Compound  Space group  Case  Functional  Result
KV3O8  P21/m  -  r²SCAN+rVV10  calculated density 3.46 g cm⁻³; formation energy ΔE_cp relative to the most competing phases -8 meV atom⁻¹; cohesive energy 5.77 eV/atom
PtTiO4  I41md  -  r²SCAN  net spin moment 0.0 μB per atom
MoGa31Sb24As8  Cm  -  r²SCAN+rVV10  volume per atom 27 Å^3/atom
Rh2InTe  P21/c  -  r²SCAN  net spin moment 0.0 μB per atom
Hf14ZrReO32  P1  -  r²SCAN  volume per atom 11 Å^3/atom
CuInSiTe4  I-4  -  derived from HSE06, and from the study of doping limits (r²SCAN+rVV10, against HSE06's band edges)  doping-limit window width 0.58 eV
CaY5In3  P63/mcm  -  r²SCAN  ΔH_f -0.5 eV/atom
MgCdS2  I-42d  -  r²SCAN+rVV10  net spin moment 0.0 μB per atom
orthorhombic Cu2CdGeS4  -  -  r²SCAN+rVV10  flatness of the Wulff construction 1.47; Wulff area fraction of the main facet family 40 %; surface energy weighted by Wulff facet area fractions 0.544 J/m^2
RbLiSnO2  C2/m  -  r²SCAN+rVV10  volume per atom 18 Å^3/atom
CuBe4Al  F-43m  -  r²SCAN  volume per atom 9 Å^3/atom
Sc5Bi4Se  I4/m  -  r²SCAN+rVV10  net spin moment 0.0 μB per atom
KCd(OCN)3  Pnma  -  r²SCAN+rVV10  net spin moment 0.0 μB per atom
K6MgO4  P63mc  -  r²SCAN+rVV10  modulus of rigidity 21 GPa; Young's modulus (Y) 54 GPa
CaMgSi  Pnma  -  r²SCAN  calculated density 2.25 g cm⁻³; formation energy ΔE_cp relative to the most competing phases -80 meV atom⁻¹; cohesive energy 3.33 eV/atom
TmVO4  I41/amd  -  r²SCAN  modulus of rigidity 59 GPa; Young's modulus (Y) 156 GPa
L12 Pt3Sn  Pm-3m  (221) surface  r²SCAN+rVV10  work function 4.9 eV
ScC  Pnma  dilute limit of B doping  r²SCAN  ΔH_sol(B on C site) 0.16 eV; enthalpy of solution of B substituting for C at the solubility limit 1.33 eV; B_C defect relaxation volume ΔV_rel 4.0 Å^3
LaNi4Cu  P-6m2  -  r²SCAN  volume per atom 14 Å^3/atom
(010) Tb11Ni4In9 surface  Cmmm  spin polarization neglected  r²SCAN  surface energy γ 1.2 J/m^2
AgIn2AsSe2  I-4m2  -  r²SCAN+rVV10  modulus of rigidity 16 GPa; Young's modulus (Y) 44 GPa
NaBiS2  R-3m  -  r²SCAN  modulus of rigidity 28 GPa; Young's modulus (Y) 70 GPa
Ag2HgGeTe2S2  Fmm2  -  HSE  calculated energy band gap 0.4 eV
ordered Mg2Hf0.125Ti0.875O4  C2  -  r²SCANh  net spin moment 0.0 μB per atom